1. Ge at an Mo site in a-MoN, unweighted average over sites: DFT (r2SCAN) (remark: not checked against measurements; a learned potential made the glass; other atoms move most in some hops; some hops end in hardly any well; sites were chosen for an easy hop of the host's atom) Em (hop into adjacent Mo vacancy) 0.54 eV, ΔQ relative to Mo self-diffusion (ΔEm − Eb, vacancy mechanism, Eb > 0 for attraction) -1.37 eV
2. In at an Mo site in a-MoN, unweighted average over sites: DFT (r2SCAN) (remark: not checked against measurements; a learned potential made the glass; other atoms move most in some hops; some hops end in hardly any well; sites were chosen for an easy hop of the host's atom) Em (hop into adjacent Mo vacancy) 0.48 eV
3. Zn at an Mo site in a-Mo₂C, unweighted average over sites: PBEsol on r2SCAN geometries (remark: not checked against measurements; a learned potential made the glass; some hops end in hardly any well; only 2 sites gave a value; sites were chosen for an easy hop of the host's atom) Em (hop into adjacent Mo vacancy) 0.30 eV, ΔQ relative to Mo self-diffusion (ΔEm − Eb, vacancy mechanism, Eb > 0 for attraction) -1.23 eV